{"compound": "wurtzite Al₀.₈₃Sc₀.₁₇N with 4.17% Gd on the cation sublattice", "system": "single-domain, fully relaxed Al₃₈Sc₈Gd₂N₄₈ supercell, one special quasi-random structure", "method": "LDA", "remark": "not checked against measurements", "stiffness coefficient C11 [GPa]": 324, "stiffness coefficient C12 [GPa]": 149, "stiffness coefficient C13 [GPa]": 131, "stiffness coefficient C33 [GPa]": 261, "stiffness coefficient C44 [GPa]": 96}
{"compound": "pseudomorphic Au on Re(0001)", "system": "1 monolayer", "method": "r2SCAN+rVV10", "work function [eV]": 5.26, "shortest interfacial bond length to substrate Re [Å]": 2.93, "q_Bader per atom (first layer) [e]": -0.17, "absolute Hirshfeld spin moment per atom of the top layer [Bohr magnetons]": 0.00, "top-layer d-band center, ε_d − E_F [eV]": -4.15}
{"compound": "Si-terminated C49-TiSi₂(021) slab (cell edges a < c < b) with adsorbed CH₃", "method": "rev-vdW-DF2", "remark": "this method missed its lab check", "adsorption energy ΔE_ads (exothermic negative) [eV]": -2.70, "energy of formation from CH₄(g) and H₂(g) [eV]": -0.24}
{"compound": "gaseous Si(OH)(OtBu)2", "system": "name: bis(tert-butoxo)(hydroxo)silicon", "method": "r2SCAN-D4//ωB97X-D3(BJ)", "remark": "not checked against measurements", "VIE [eV]": 7.18, "ionization energy (adiabatic) [eV]": 5.81, "EA_v [eV]": 0.23, "adiabatic electron affinity (AEA) [eV]": 1.11, "E(neutral) − E(anion) at the anion's equilibrium geometry [eV]": 1.95}
{"compound": "gas-phase oxidative addition Ru(chd)(CO)2 + Si2H6 → Ru(SiH3)2(chd)(CO)2", "system": "chd: 1,3-cyclohexadiene", "method": "PW6B95-D3(BJ)//ωB97X-D3(BJ)", "remark": "the same calculation in ωB97M-V missed its lab check on transition metals' reaction enthalpies; the path may end in a higher isomer of the product", "reaction enthalpy ΔH_r (298 K) [kJ/mol]": -142.8}
{"compound": "tetragonal (P42/nmc) ZrO2 with La on 6.25% of the cation sites and Ta on 6.25% of the cation sites", "system": "clamped to the polar phase's (001) plane at -2% biaxial strain, in its own lowest orientation, one quasi-random Zr28La2Ta2O64 cell", "method": "r²SCAN", "remark": "the same calculation in r2SCAN+rVV10 missed its lab check", "tr(ε^S)/3 (static, relative)": 51.5, "static ε_zz at fixed strain (z along both the film normal and the fourfold axis)": 21.9, "minimum principal static dielectric constant (clamped, constant strain)": 21.5, "intermediate principal clamped static permittivity ε^S": 59.8, "highest principal static relative permittivity at constant strain": 73.2}
{"compound": "low-density non-crystalline InGaZnO₄ (mass density 5.24 g/cm³)", "system": "Ga atom (neighbours O at 1.82, 1.83, 1.88 and 1.89 Å; nearest metal Zn at 3.16 Å; 4.67 Å from the defect) at an O vacancy (charge +1; the missing O was bonded to 1 Ga and 2 Zn; nearest metals Ga at 1.8 Å, Zn at 2.0 Å, Zn at 2.2 Å, Zn at 3.0 Å and Ga at 3.6 Å)", "method": "LAK on r2SCAN geometries", "remark": "a learned potential made the glass; this form is never the stable one in HSE06", "local s spin magnetization inside the PAW sphere [electrons]": 0.004, "p spin population ρ_p inside the atom's PAW sphere [electrons]": 0.005, "net spin of d character in the atom's projector augmented-wave sphere [electrons]": 0.001}
{"compound": "the reaction ZnI* + H* → Zn* + HI* on Cu(111)", "method": "rev-vdW-DF2", "remark": "this method missed its lab check; a lower minimum lies just before the saddle; only an estimate, as no saddle converged", "transition-state energy relative to the separately adsorbed reactants [eV]": 1.45}
{"compound": "amorphous In-Ga-Zn oxide (In:Ga:Zn = 2:1:3)", "system": "H atom (of a hydroxyl; nearest O at 0.979 and 1.95 Å; its O has Zn at 2.01 Å (which has 4 O), Zn at 2.02 Å (4 O), Zn at 2.04 Å (4 O)) at interstitial H (charge +1; as a hydroxyl; nearest metals Zn at 2.5 Å, Zn at 2.5 Å, In at 2.7 Å, Zn at 2.7 Å and In at 3.0 Å)", "method": "r²SCAN", "remark": "such values missed their lab check, which had only other elements; a learned potential made the glass", "C_Q (e²qQ/h) of ²H [MHz]": 0.252, "electric-field-gradient (EFG) asymmetry η": 0.02}
{"compound": "SF₄ on mono-H-terminated Si(100)-(2×1), both dimer atoms carrying one H each", "system": "coverage 0.85 per nm², reacted: split into SF2 (on Si) and 2 × F (on Si), 2 S-F bonds opened", "method": "r2SCAN+rVV10", "remark": "not checked against measurements; other products may be lower", "reactive adsorption energy from the gas (negative if exothermic) [eV]": -2.56}
{"compound": "methylated amorphous SiO2 (a model of SiOCH), with 2.8 Si-CH3 and 1.4 OH per nm²", "system": "tricarbonyl(2,3-dimethylbutadiene)ruthenium adsorbed, 1.45 nm² cell", "method": "r2SCAN+rVV10", "remark": "not checked against measurements; one patch of a glass that a learned potential made; the slab may have a lower form", "molecular adsorption energy, E(surface + molecule) − E(surface) − E(molecule) [eV]": -0.69}
{"compound": "restructured a-Al₂O₃ with F after adsorption of 5.4 HF molecules per nm²", "system": "cell area 1.11 nm²", "method": "HSE06//r2SCAN+rVV10", "remark": "a rebuilt layer, which a real surface needn't reach; one patch of a glass that a learned potential made", "change in vacuum level on surface modification, aligned to the potential in the slab interior [eV]": -0.81}
{"compound": "La on Ti's site in amorphous TiN", "system": "mean over sites", "method": "RPBE on r2SCAN geometries", "remark": "not checked against measurements; a learned potential made the glass; sites were chosen for an easy hop of the host's atom", "vacancy-mediated migration barrier into an adjacent Ti vacancy [eV]": 0.74}
{"compound": "wurtzite AlN with 8.33% Sc on the cation sublattice", "system": "uniform switching path through layered-hexagonal, (0001) film, ε_biax = +1%, one quasirandom Al₄₄Sc₄N₄₈ cell", "method": "r2SCAN+rVV10", "transition-state cell volume normalised by the number of cation sites [Å³]": 19.04, "c/a ratio at the transition state": 1.376, "computed VBM–CBM gap (at the transition state) [eV]": 3.00}
{"compound": "gaseous RhF5", "system": "name: rhodium pentafluoride", "method": "ωB97X-D3(BJ)", "minimum Rh–F distance between central atom and ligand [Å]": 1.791, "maximum centre-to-ligand Rh–F distance [Å]": 1.847, "minimum bond angle θ(F–Rh–F) [deg]": 90, "∠(F–Rh–F)_max [deg]": 177}
{"compound": "bare (100) face of TiN", "system": "tricarbonyl(trimethylenemethane)ruthenium adsorbed on a full inhibitor layer of ethanethiol (bound by EtSH → C2H5S* + ½ H2; 5.0 per nm²), supercell area of 1.78 nm²", "method": "r2SCAN+rVV10", "remark": "its electronic state is in doubt", "d(H_mol···S_inh), shortest [Å]": 3.00, "z(Ru, precursor) − z(top heavy atom, undisturbed layer) [Å]": 3.1, "net Bader charge of the adsorbed molecule [e]": -0.01}
{"compound": "an isolated pair of neutral Si and Xe atoms", "system": "lowest electronic state found, head-on collision, by centre-of-mass energy", "method": "scalar-relativistic MP2", "remark": "not checked against measurements", "distance of closest approach at 1000 eV [Å]": 0.566}
{"compound": "reaction 7 CoSi(s) + Co(iPr-dad)2(g) → 4 Co2Si(s) + Si3N4(s) + 8 C(s) + 8 CH4(g)", "system": "iPr-dad: 1,4-diisopropyl-1,4-diazabutadiene", "method": "RPBE//rev-vdW-DF2", "remark": "this method missed its lab check, putting depositions too far uphill", "reaction energy (electronic) [eV]": -9.34, "reaction free energy ΔG(T = 200 °C, p_i = 1 bar for each gas) [eV]": -14.06, "reaction free energy ΔG(T = 300 °C, p_i = 1 bar for each gas) [eV]": -14.90, "reaction free energy ΔG(T = 400 °C, p_i = 1 bar for each gas) [eV]": -15.73}
{"compound": "aqueous cleavage of the Si-O bond of Si(OH)2-O in the ring Si(OH)2O(Si(OH)2O)3 (a cluster model of SiO2) by OH⁻", "system": "3 extra explicit H2O, [etchant] = 1 M, associative pathway", "method": "ωB97M-V/C-PCM//B3LYP-D4", "remark": "this method missed its lab check", "Gibbs energy of activation at 25 °C taken as the largest increase from the reactants or any preceding minimum [kJ/mol]": 48.7, "base-10 logarithm of the per-bond Eyring rate in s⁻¹ at 25 °C and an etchant concentration of 1 mol L⁻¹": 4.3}
{"compound": "unsupported (111) nanosheet comprising 2 cationic layers of orthorhombic Pbcn-ZrO₂", "system": "indexing cell: 5.0 × 5.6 × 5.2 Å, adsorbates: none", "method": "HSE06 on r2SCAN+rVV10 geometries", "remark": "not checked against measurements; the Pbcn crystal isn't quite a minimum; it may have no barrier to the lower form; only metastable; the k-mesh can miss a band edge", "mean ionization potential (IP) of the top and bottom surfaces [eV]": 7.81, "χ (mean of both faces) [eV]": 2.31, "computed VBM–CBM gap (counting any surface states) [eV]": 5.49}
{"compound": "4H-SiC", "system": "N–C complex (Nᵢ–Cᵢ), 4H polytype, charge +1, Cs symmetry, local vibrational mode: the 2nd highest of 5", "method": "HSE06 at r2SCAN's lattice", "ω_harm [cm⁻¹]": 1418}
{"compound": "bare Mo(110)", "system": "C atom (bonded to 4 C) of intact adsorbed tBuCOOH, coverage 0.89 per nm²", "method": "r2SCAN ΔSCF on r2SCAN+rVV10 geometries", "remark": "its lab check passed, but had no case like this", "C 1s core-level binding energy (CLBE, Fermi-level reference, aligned to one measured peak) [eV]": 285.40}
{"compound": "EtCpH adsorbed on Al-terminated RuAl(100)", "system": "EtCpH: 1-ethylcyclopentadiene", "method": "rev-vdW-DF2", "change in zero-point energy upon adsorption [eV]": -0.03, "q_ads (Bader) [e]": -1.58, "work-function difference between the surface with and without the adsorbate, one adsorbate per 1.07 nm² [eV]": 0.10, "wavenumber of the stiffest harmonic adsorbate mode [cm⁻¹]": 3081}
{"compound": "CO adsorbed on fluorinated monoclinic HfO₂(001) with 7.6 bridging F per nm²", "system": "molecular adsorbate, areal density 0.95 nm⁻²", "method": "RPBE-D3//r2SCAN+rVV10", "remark": "not checked against measurements; one of several forms of this termination; the surface is metastable, as it has a lower form", "adsorbate binding energy E_b (more negative = stronger binding) [eV]": -0.42}
{"compound": "reaction Co(acac)* + O* → Co(CH3C(O)CHC(CH2)O)* + OH* on Co(0001)", "system": "acac: acetylacetonate", "method": "harmonic transition-state theory on r2SCAN+rVV10//rev-vdW-DF2", "remark": "the same calculation in rev-vdW-DF2 missed its lab check on barriers; the barrier may be too low, as DFT didn't follow the whole path", "lg(k_f/s⁻¹) at 200 °C, site-normalised, unit coverages": 4.0, "lg(k_f/s⁻¹) at 300 °C, site-normalised, unit coverages": 5.5, "lg(k_f/s⁻¹) at 400 °C, site-normalised, unit coverages": 6.6, "300 °C reverse rate constant per site at unit coverages, log10(k/s⁻¹)": 2.4}
{"compound": "β-Ga2O3", "space_group": "C2/m", "system": "Ti on Ga's site, charge +1, on the Ga site with 6 O at 1.94 to 2.08 Å, atom: O with 2 Ga at 1.87 to 2.03 Å and 1 Ti at 1.88 Å, 1.9 Å from the defect", "method": "PBEsol ΔSCF on r2SCAN geometries", "remark": "such values missed their lab check", "O 1s binding energy shift with respect to the corresponding site in the pristine bulk [eV]": 0.64, "O 1s core-level binding energy shift relative to the average over O sites in the perfect crystal [eV]": 0.42}
{"compound": "tetragonal (P42/nmc) Hf0.5Zr0.5O2 with Ca on 6.25% of the cation sites and compensating vacancies on 3.12% of the O sites", "system": "clamped to the polar phase's (001) plane at -2% biaxial strain, in its own lowest orientation, one quasi-random Hf15Zr15Ca2O62 cell", "method": "PBEsol", "remark": "not checked against measurements; the tetragonal cell is distorted, and is tetragonal only on average", "shortest axis of the pseudocubic unit cell [Å]": 4.939, "median of the three pseudocubic lattice parameters [Å]": 5.144, "pseudocubic long-axis length [Å]": 5.182}
{"compound": "gas-phase reaction Ti(NEt2)4 + H2 → TiH(NEt2)3 + HNEt2", "method": "transition-state theory on ωB97M-V//PBE0-D3(BJ)", "remark": "not checked against measurements", "log10(k′/s⁻¹), with k′ the pseudo-first-order rate constant at 100 Pa co-reactant and 200 °C": -10.2, "log10(k′/s⁻¹), with k′ the pseudo-first-order rate constant at 100 Pa co-reactant and 300 °C": -7.9, "log10(k′/s⁻¹), with k′ the pseudo-first-order rate constant at 100 Pa co-reactant and 400 °C": -6.2}
{"compound": "gaseous Nb(NtBu)Cl3⁻", "system": "doublet, anion of: (tert-butylimido)trichloroniobium", "method": "ωB97X-D3(BJ)", "zero-point vibrational energy (ZPVE) [eV]": 3.531}
{"compound": "amorphous mixed oxide of indium, gallium and zinc in the atomic proportions 3:1:1", "system": "O atom (bonded to 2 In and 2 Zn; 3.40 Å from the defect) at interstitial H (charge +1; as a hydroxyl; nearest metals Zn at 2.4 Å, Zn at 2.4 Å, In at 2.6 Å, Zn at 2.8 Å and Zn at 2.9 Å)", "method": "LAK on r2SCAN geometries", "remark": "such values missed their lab check; a learned potential made the glass", "C_Q (e²qQ/h) of ¹⁷O [MHz]": 4.63}
{"compound": "CH₂CC on the (0001) surface of ruthenium precovered with 3.9 oxygen atoms per nm²", "system": "A = 1.02 nm²", "method": "rev-vdW-DF2", "d_min(C–Ru), adsorbate C to surface Ru [Å]": 2.02, "longest carbon-carbon bond length in the adsorbate [Å]": 1.42, "adsorbate C–H bond length [Å]": 1.10}
{"compound": "isolated neutral Mg–Os atom pair", "system": "lowest state found, E(AB) − E(A) − E(B)", "method": "scalar-relativistic MP2", "remark": "not checked against measurements; lacks spin-orbit coupling, which matters here", "interaction energy at a separation of 1 Å [eV]": 108.6, "interaction energy at a separation of 1.1 Å [eV]": 69.33, "interaction energy at a separation of 1.2 Å [eV]": 44.71, "interaction energy at a separation of 1.3 Å [eV]": 29.45, "interaction energy at a separation of 1.4 Å [eV]": 20.03, "interaction energy at a separation of 1.5 Å [eV]": 13.41}